Within DFT-LDA, Zr6PtCu [Pm-3] is found to have a density of states within about 0.2 eV of the Fermi energy of 1.282 states/eV per atom.
CsRb₃Br₃I [Amm2, #38] was studied in r²SCAN+D3(BJ)-ATM, where its conduction-band effective mass equals 0.38 m_0.
MnFeCoSn [Pmmm, #47] (on the lattice of MnCoRuSn) was studied in r2SCAN meta-GGA (remark: doubtful; without LO-TO splitting), where its highest-frequency Γ mode without LO–TO splitting equals 273 cm⁻¹.
Within r2SCAN meta-GGA, Ta₂WMoAs₄ [Amm2, #38] is found to have a room-temperature resistivity of 21 μΩ·cm.
Ti₂MoB₂ [P4/mbm, #127] was studied in BEEF-vdW, where its E_f equals -0.7 eV/atom.
Within DFT (PBEsol), Ga₂AlPSb₂ [P3m1, #156] is found to have an elastic stiffness coefficient c33 of 123.2 GPa, an elastic stiffness coefficient c44 of 29.32 GPa, a Hill-averaged Poisson ratio of 0.266, an empirically estimated Vickers hardness of 4.922 GPa, a longitudinal acoustic velocity (polycrystalline average) of 4.652 km s⁻¹ and a transverse sound velocity vt of the polycrystalline aggregate of 2.629 km s⁻¹.
Within MS-PBEl, Zr₃NbN₂ [Amm2, #38] is found to have a density of states within about 0.2 eV of the Fermi energy of 0.416 states/eV per atom.
Within rVV10, ZrTiSe4 [C2/m] is found to have a density of states within about 0.2 eV of the Fermi energy of 0.201 states/eV per atom.
Within DFT (PBEsol), Au₃Al₂RhS₆ [C2/m, #12] is found to have a static k value of 12.
boron orthophosphate (BPO₄) [F4̄3m, #216] was studied in WC, where its E_f equals -2.1 eV/atom.
TaTiSn₂C₄ [P3m1, #156] was studied in optPBE-vdW, where its density of states within about 0.2 eV of the Fermi energy equals 0.233 states/eV per atom.
L10 AuCu (-0.8% uniaxial strain along [001]) was studied in r2SCAN meta-GGA, where its ρ_calc equals 14.91 g cm⁻³, its mean nearest-neighbour (NN) spacing equals 2.704 Å and its minimum distance from Cu to its nearest neighbors equals 2.704 Å. Experimentally, unstrained AuCu (tetra-auricupride, P4/mmm) has a density of 15.03 g/cm³.